Task: estimate the r2SCAN+rVV10 result for a shorted capacitor of wurtzite Al0.67Sc0.33N (0001) between Pt(111) electrodes (8 cation planes thick, ordered alloy with zigzag chains of the rarer cation, fcc Pt strained to fit the film, abrupt single-domain model, polarized from bottom to top, with one N vacancy in the layer of cation plane 2 from the bottom, one per 55 Å², neutral cell, planes counted from the interface that the polarization points away from) (remark: not checked against measurements).
Answer: layer-projected DOS at the Fermi energy, cation layer 1 0.019 per eV per cation, layer-projected DOS at the Fermi energy, cation layer 2 0.0099 per eV per cation, layer-projected DOS at the Fermi energy, cation layer 3 0.00093 per eV per cation, layer-projected DOS at the Fermi energy, cation layer 4 0.00019 per eV per cation, layer-projected DOS at the Fermi energy, cation layer 5 0.00034 per eV per cation and layer-projected DOS at the Fermi energy, cation layer 6 0.00072 per eV per cation